DFT results

TaN (P-62m), interstitial S, S takes a site of N and pushes that atom out, under 1 bar each of H2S and H2, if no compound forms by r2SCAN+rVV10 on rescaled r2SCAN geometries (remark: not checked against measurements; the small cell strains the interstitial, raising its energy) => log10 of the sulfur solubility (atoms per host atom) at 100 °C -63.4, log10 of the sulfur solubility (atoms per host atom) at 400 °C -36.3, log10 of the sulfur solubility (atoms per host atom) at 800 °C -23.6